Simulation summary

Re diffusion along the coincidence interface of Mo(001) with TiN(001), coincidence-site match of 8:9 surface cells, θ = 45°, TiN strain -0.7%, -0.7% by r2SCAN (remark: this method missed its lab check; an idealized interface) → Re_Mo–V_Mo pair migration barrier along [010] 2.38 eV, Re_Mo–V_Mo pair migration barrier along [-100] 2.38 eV, E_m(Re_i) along [010], interstitial or interstitialcy 2.33 eV, E_m(Re_i) along [-100], interstitial or interstitialcy 2.33 eV